* side-chain bond scission in cyclo[C(C(CH)(CH2))CCHC(CH2)CHCH]* to form cyclo[C(C(C)(CH2))CCHC(CH2)CHCH]* and H* on Ru(10-15): rev-vdW-DF2 (remark: this method missed its lab check) activation energy (E_a) relative to the adsorbed reactant state 0.90 eV